Simulation summary

SrCa3Zn6Ga2 [R3m] by PET-OMat-S (machine-learned potential) -> E_form -0.27 eV per atom
indium gold bismuth antimonide (In4Au4BiSb3) [P-43m] by HSE03 (remark: without LO-TO splitting) -> top zone-centre optical mode 133 cm⁻¹
Zn2Ge2P3Sb [C2], -1.2% axial strain in the [010] direction by HSE06 -> maximum distance from Sb to its first-shell neighbors 2.597 Å, mean transverse strain ε_trans 0.370 %
Sr4As2O [I4mm] by LDA (remark: doubtful) -> mean electronic dielectric constant ε_∞ 8.866, orientationally averaged refractive index in the long-wavelength limit 2.978
wurtzite-stannite MgCu2SiS4 by PET-OMat-S (machine-learned potential) -> E_form -0.71 eV per atom
PdNi2Al intermetallic [P4/mmm], -1.5% axial strain in the [001] direction by r2SCAN+SOC -> total magnetic moment per atom 0.20 Bohr magnetons per atom
magnesium scandium niobium oxide (Mg2ScNbO6) [R3] by r2SCAN+D3(BJ) -> CBM effective mass 2.18 m0
Hg4SSe2Te [P3m1] by Stillinger-Weber (force field) -> c44 16.55 GPa, ν_VRH 0.348, longitudinal wave speed c_L in a polycrystal 3.014 km/s, aggregate shear-wave velocity V_S 1.457 km/s, elastic Debye temperature θ_D 159.4 K
CaYB2O6 [R-3] by rMS-RPBEl -> E_form -2.62 eV per atom
Ba2RuZnO6 [Fm-3m], -2% uniaxial strain along [111] by HSE06 (remark: not the ground state; doubtful: the cells may be in different spin or electronic states, so their differences needn't come from the stated change) -> largest local spin magnetic moment μ_spin 1.169 μB, energy relative to the unstrained structure -24.17 meV/atom, uniaxial stress σ (positive in tension) -4.431 GPa
Ta8Co2SiGe [P422] by PBEsol -> bulk modulus B 231 GPa
Al2Se2Te [I4_1md], at 8 GPa by mBJ -> calculated band gap 2.61 eV
Sr3SbBr3 [Pm-3m] by r²SCAN -> lowest Γ-point phonon frequency excluding acoustic modes (imaginary reported as negative) 39.72 cm⁻¹
potassium yttrium bismuth telluride (K2YBiTe4) [P2/m] by HSE06 -> calculated band gap 2.20 eV
calcium bismuth hafnium oxide (CaBi2HfO6) [R3], -3.6% biaxial (0001) strain at constant perpendicular cell length by BEEF-vdW -> energy relative to the unstrained structure 36.45 meV/atom, ⟨σ_∥⟩ (tension positive) -11.37 GPa
GaAlB2N4 [Amm2], -1.5% biaxial strain in the (001) plane by PET-OMat-S (machine-learned potential) -> lowest Γ-point phonon frequency excluding acoustic modes (imaginary reported as negative) 187.5 cm⁻¹
Mg2Hf2AsP3 [Pm], at 3 GPa by PBEsol -> calculated band gap 0.00 eV
Sc2Hf2O7 [C2/m] by HSE06 -> density 5.800 g/cc, mean nearest-neighbour distance 1.975 Å, unit-cell parameter a 6.634 Å, b-axis length 8.994 Å, lattice parameter c 5.457 Å, β (conventional cell) 100.6 degrees
strontium rhodium fluoride (SrRhF6) [R-3], constrained to the CaRhF6 lattice by PBEsol (remark: without LO-TO splitting) -> top zone-centre optical mode 598 cm⁻¹
aluminum scandium oxide (Al3ScO6) [R-3] by PBEsol -> CBM effective mass 0.41 m0
beryllium zinc sulfide (BeZnS2) [Pmn2_1] by r²SCAN -> density 3.412 g/cc, mean nearest-neighbour distance 2.155 Å, unit-cell parameter a 3.614 Å, b-axis length 7.278 Å, lattice parameter c 5.125 Å, average distance from S to its 4 nearest neighbors 2.225 Å
TaAsO5 [P4/nmm] by SevenNet-0 (machine-learned potential) -> G_VRH 56.30 GPa, Young's modulus (Voigt–Reuss–Hill average) 145.9 GPa, c11 250.6 GPa, c12 70.72 GPa, c13 74.38 GPa, c33 156.4 GPa
HfVCS [P-6m2] by HISS -> density of states within about 0.2 eV of the Fermi energy 0.284 states/eV per atom
hcp Au, +1% axial strain in the [11-20] direction by PBEsol -> density of states within about 0.2 eV of the Fermi energy 0.299 states/eV per atom, average band velocity magnitude at E_F 12.85 10⁵ m/s
barium strontium silver selenide (Ba3SrAg4Se6) [Cm], (100) plane strained biaxially by -1% by B3PW91 -> calculated band gap 2.32 eV
γ-MoC, +3% biaxial (10-10) strain at constant perpendicular cell length by PET-OMAD-S (machine-learned potential) -> energy relative to the unstrained structure 43.96 meV/atom, ⟨σ_∥⟩ (tension positive) 21.72 GPa
HfSnSe [P4/nmm] by PET-OMAD-S (machine-learned potential) -> bulk modulus B 105 GPa
Sc2PtGa3 [P3m1] by HSE06 -> cell volume per atom 18.0 Å³/atom
magnesium beryllium telluride (Mg3BeTe4) [P-43m] by r²SCAN -> density 3.998 g/cc, mean nearest-neighbour distance 2.612 Å, unit-cell parameter a 6.266 Å, average distance from Be to its 4 nearest neighbors 2.505 Å, average distance from Mg to its 4 nearest neighbors 2.790 Å
cesium sodium zinc sulfide (CsNaZnS2) [C2/c] by PBEsol -> calculated band gap 2.46 eV
Pb4CdS3Se2 [I4mm] by PBEsol -> c44 12.49 GPa, ν_VRH 0.299, longitudinal wave speed c_L in a polycrystal 3.439 km/s, aggregate shear-wave velocity V_S 1.841 km/s, elastic Debye temperature θ_D 207.5 K
In3GaN3Sb [Pm] by r²SCAN -> lowest Γ-point phonon frequency excluding acoustic modes (imaginary reported as negative) 57.76 cm⁻¹